r2SCAN+rVV10 with HSE06 band edges run on HfSi(110) (Pnma)/PdS(101) (P42/m) Schottky contact (remark: this method failed a lab check: a barrier's change between two metals on one substrate) finished: Schottky barrier height for electrons = -0.131 eV, Schottky barrier height for holes = 1.01 eV
r2SCAN+rVV10 with HSE06 band edges run on Ca(100) (Fm-3m)/BaAgP(10-10) (P63/mmc) Schottky contact (remark: this method failed a lab check: a barrier's change between two metals on one substrate) finished: Schottky barrier height for electrons = 0.612 eV, Schottky barrier height for holes = 0.123 eV
r2SCAN+rVV10 with HSE06 band edges run on TaN(10-10) (P-6m2)/LaCuO2(01-12) (R-3m) Schottky contact, fit 2 (remark: this method failed a lab check: a barrier's change between two metals on one substrate) finished: Schottky barrier height for electrons = 2.37 eV, Schottky barrier height for holes = 1.45 eV
r2SCAN+rVV10 with HSE06 band edges run on P21/m Ta2Se3(10-1) on Pm-3m ScF3(110) (remark: this method failed a lab check: a barrier's change between two metals on one substrate) finished: Schottky barrier height for electrons = 2.47 eV, Schottky barrier height for holes = 6.32 eV
r2SCAN+rVV10 with HSE06 band edges run on NiAl(110) (Pm-3m)/Si2N2O(110) (Cmc21) Schottky contact (remark: this method failed a lab check: a barrier's change between two metals on one substrate) finished: Schottky barrier height for electrons = 4.06 eV, Schottky barrier height for holes = 2.59 eV
r2SCAN+rVV10 with HSE06 band edges run on W(100) (Pm-3n)/SrO2(001) (I4/mmm) Schottky contact (remark: this method failed a lab check: a barrier's change between two metals on one substrate) finished: Schottky barrier height for electrons = 1.78 eV, Schottky barrier height for holes = 2.93 eV
r2SCAN+rVV10 with HSE06 band edges run on TiN(100) (Fm-3m)/InSe(0001) (P63/mmc) Schottky contact (remark: this method failed a lab check: a barrier's change between two metals on one substrate) finished: Schottky barrier height for electrons = -0.499 eV, Schottky barrier height for holes = 1.62 eV
r2SCAN+rVV10 with HSE06 band edges run on RuB2(001) (Pmmn)/ScVO4(101) (I41/amd) Schottky contact (remark: this method failed a lab check: a barrier's change between two metals on one substrate) finished: Schottky barrier height for electrons = 0.367 eV, Schottky barrier height for holes = 3.77 eV
r2SCAN+rVV10 with HSE06 band edges run on ScPt(110) (Pm-3m)/Na2O(110) (Fm-3m) Schottky contact, fit 4 (remark: this method failed a lab check: a barrier's change between two metals on one substrate) finished: Schottky barrier height for electrons = 0.123 eV, Schottky barrier height for holes = 3.47 eV
r2SCAN+rVV10 with HSE06 band edges run on LaRh(010) (Cmcm)/SnO2(110) (P42/mnm) Schottky contact (remark: this method failed a lab check: a barrier's change between two metals on one substrate) finished: Schottky barrier height for electrons = -0.233 eV, Schottky barrier height for holes = 3.09 eV
r2SCAN+rVV10 with HSE06 band edges run on MoN(11-20) (P63mc)/Nb2O5(100) (C2/c) Schottky contact (remark: this method failed a lab check: a barrier's change between two metals on one substrate) finished: Schottky barrier height for electrons = 0.560 eV, Schottky barrier height for holes = 3.55 eV
r2SCAN+rVV10 with HSE06 band edges run on 1L-arsenene in contact with ZrN(100) (remark: the sheet didn't stay whole; this method failed a lab check: a barrier's change between two contacts, against spectra) finished: Schottky barrier height for electrons = 0.337 eV, Schottky barrier height for holes = 1.77 eV
r2SCAN+rVV10 with HSE06 band edges run on Ti(0001)/YOF(0001) interface finished: Schottky barrier height for electrons = 1.89 eV
r2SCAN+rVV10 with HSE06 band edges run on Co2Si(100) (Pnma)/HfSe3(001) (P21/m) Schottky contact, fit 2 (remark: this method failed a lab check: a barrier's change between two metals on one substrate) finished: Schottky barrier height for electrons = 0.109 eV, Schottky barrier height for holes = 0.717 eV
r2SCAN+rVV10 with HSE06 band edges run on Cu(110) (Fm-3m)/Bi2O2Se(112) (I4/mmm) Schottky contact (remark: this method failed a lab check: a barrier's change between two metals on one substrate) finished: Schottky barrier height for electrons = -0.425 eV, Schottky barrier height for holes = 1.37 eV
r2SCAN with HSE06 band edges run on InGaAs2(110) covered by C49-TiSi2 (remark: this method failed a lab check: a barrier's change between two contacts on one III–V crystal; this method failed a lab check: a barrier's change between two nitrides or other such compounds on Si or Ge) finished: Schottky barrier height for electrons = 0.160 eV, Schottky barrier height for holes = 0.359 eV
r2SCAN+rVV10 with HSE06 band edges run on Y3Ge4(001) (Cmcm)/InSe(0001) (P-6m2) Schottky contact (remark: this method failed a lab check: a barrier's change between two metals on one substrate) finished: Schottky barrier height for electrons = 0.377 eV, Schottky barrier height for holes = 0.724 eV
r2SCAN with HSE06 band edges run on Cd on Cd2SeTe(001) (remark: this method failed a lab check: a barrier's change between two contacts on one III–V crystal; this method failed a lab check: a barrier's change between two nitrides or other such compounds on Si or Ge) finished: Schottky barrier height for electrons = -0.161 eV, Schottky barrier height for holes = 1.26 eV
r2SCAN+rVV10 with HSE06 band edges run on Ir(111)/Ta2O5(100) interface finished: Schottky barrier height for electrons = 1.34 eV
r2SCAN+rVV10 with HSE06 band edges run on In(001) (I4/mmm)/YNiSb(110) (F-43m) Schottky contact (remark: this method failed a lab check: a barrier's change between two metals on one substrate) finished: Schottky barrier height for electrons = 0.138 eV, Schottky barrier height for holes = 0.263 eV
r2SCAN+rVV10 with HSE06 band edges run on ThRh3(110) (Pm-3m)/LaYO3(100) (Pnma) Schottky contact (remark: this method failed a lab check: a barrier's change between two metals on one substrate) finished: Schottky barrier height for electrons = 2.83 eV, Schottky barrier height for holes = 3.52 eV
r2SCAN+rVV10 with HSE06 band edges run on Ag(100) (Fm-3m)/LiBr(100) (Fm-3m) Schottky contact (remark: this method failed a lab check: a barrier's change between two metals on one substrate) finished: Schottky barrier height for electrons = 2.78 eV, Schottky barrier height for holes = 3.35 eV
r2SCAN with HSE06 band edges run on Ag on In2AsP(110) (remark: this method failed a lab check: a barrier's change between two contacts on one III–V crystal; this method failed a lab check: a barrier's change between two nitrides or other such compounds on Si or Ge) finished: Schottky barrier height for electrons = 0.111 eV, Schottky barrier height for holes = 0.639 eV
r2SCAN+rVV10 with HSE06 band edges run on Cu3Au(111) (Pm-3m)/Sr2Si(100) (Pnma) Schottky contact (remark: this method failed a lab check: a barrier's change between two metals on one substrate) finished: Schottky barrier height for electrons = 0.0236 eV, Schottky barrier height for holes = 0.768 eV